Calculated properties

r2SCAN ΔSCF on r2SCAN+rVV10 geometries predicts that a surface Hf atom (bonded to 6 O, and to N of the adsorbate; 3.1 Å below the adsorbate-free surface's top heavy atom) beside the adsorbed product of the step O-H* + O-Hf(NMe2)3* → (O)2Hf(NMe2)2* + HNMe2 (earlier: Hf(NMe2)4 binds at O-H and loses NMe2 as HNMe2) on amorphous HfO2 with 6.7 OH per nm² (coverage 0.84 per nm²) (remark: its lab check passed, but had no case like this; one small patch, and a learned potential made the glass; its calibration, in a metal, may not carry over; the product may have lower forms; less sure for a transition metal in a compound) has a Hf 4f7/2 BE (vs. E_vac of the adsorbate-free surface, one-point calibration to experiment) of 20.65 eV.